DFT results

compound  symmetry  case  method  remark  result
δ-AuSn  P63/mmc  neutral Sn-on-Au antisite, 32-atom cell  r2SCAN  -  DOS within ~0.4 eV of E_F 0.365 states/eV per atom
Mg5CdS6  #157  -  B3LYP  doubtful: it includes the strain energy of another functional's geometry  mixing energy relative to CdS and MgS in the P63mc structure 0.496 meV/atom